DFT results

Within r2SCAN, Mg<sub>2</sub>Al<sub>2</sub>O<sub>5</sub> [Imma] is found to have a calculated band gap of 4.99 eV.

Within r²SCAN+rVV10, Hf<sub>3</sub>Te<sub>5</sub> [C2/m] is found to have an energy of formation of -0.94 eV per atom.

ZrSi<sub>3</sub> [Cmcm] was studied in r2SCAN, where its energy of formation equals -0.39 eV per atom.

Ti15MnC8 [R3m] was studied in PBEsol, where its density equals 4.72 g/cm³, its energy above competing phases equals 86 meV/atom and its states at Fermi level equals 0.61 per eV per atom.